Simulation summary

r2SCAN+rVV10 run on orthorhombic CuHgSCl in Pmma, (001) face, Cl-terminated, with Cu2Hg beneath finished: outward displacement of the outermost Cl atoms relative to the slab centre = 0.02 Å
r2SCAN with HSE06 band edges run on monoclinic BaW2TeO9 in P21, K substituting for Ba finished: zero-phonon energy for electron capture at a centre of charge 0 = 3.64 eV, structural relaxation energy after a defect of charge 0 captures an electron = 1.69 eV, ⟨ħω⟩ (e⁻ capture, initial q = 0) = 54 meV, S (Huang–Rhys, lower bound) for e⁻ capture at q = 0 = 31.0, classical nonradiative multiphonon (NMP) barrier for electron capture in charge state 0 = 0.57 eV, PL band maximum ħω_max for radiative capture of a CBM electron in charge state 0 = 1.95 eV
r2SCAN+rVV10 run on orthorhombic Ba5P4 in Pnma, (001) face, terminated by 2 Ba, with 2 Ba and P beneath, from the bulk band edges finished: conduction band minimum below the vacuum level = 0.90 eV
r2SCAN run on orthorhombic Y2B3C2 in Cmmm, (111) face, B-terminated, with YC beneath finished: workfunction = 2.87 eV
r2SCAN run on orthorhombic Al2Mo3O12, hole trapped by its own lattice distortion finished: energy gain upon self-trapping = 0.45 eV, energy level above the valence band maximum = 1.34 eV, lattice distortion energy = 0.89 eV, hopping barrier = 0.21 eV
r2SCAN run on zircon-type HfSiO4 in I41/amd, interstitial Au (Au(i)) diffusion, +1 charge state finished: migration energy barrier along the [0 0 1] direction = 0.19 eV, E_m (3D, upper bound) = 2.57 eV
HSE06 run on rhombohedral ordered LiTa0.125Nb0.875O3 in R3, vacancy on the Nb sublattice, site 9b, x/a = 0.17, y/b = 0.83, z/c = 0.11 (remark: further charges may be stable) finished: (3+/2+) defect level above the top of the valence band = 0.94 eV, (3+/2+) defect level below the bottom of the conduction band = 4.19 eV, (2+/0) defect level above the top of the valence band = 1.41 eV, (2+/0) defect level below the bottom of the conduction band = 3.72 eV, (0/5−) defect level above the top of the valence band = 2.50 eV, (0/5−) defect level below the bottom of the conduction band = 2.63 eV
r2SCAN with HSE06 band edges run on cubic Y3ScO6 in Ia-3, vacancy on the O sublattice finished: zero-phonon transition energy for hole capture by the q = +1 defect = 3.05 eV, relaxation energy for hole capture in charge state +1 = 0.92 eV, mean phonon energy E_ph for capture of a hole by the +1 charge state = 51 meV, lower bound on the electron–phonon coupling strength (Huang–Rhys S) for hole capture at defect charge +1 = 17.9, classical barrier height E_b for nonradiative h⁺ capture at q = +1 = 1.23 eV, E_em (radiative h⁺ capture, initial charge +1) = 2.13 eV